Computed values

r2SCAN on HSE06 geometries run on aluminum nitride AlN, vacancy–zinc complex (V_N–Zn_Al), charge -1, spin 1/2, about Cs symmetry, nucleus: Al with 3 N at 1.90 to 1.94 Å, 3.11 Å from the atom with the most spin, mean of 2 alike finished: ²⁷Al nuclear quadrupole coupling constant (NQCC) = 6.20 MHz, spin-up minus spin-down electron count in the atom's Voronoi cell = 0.171 electrons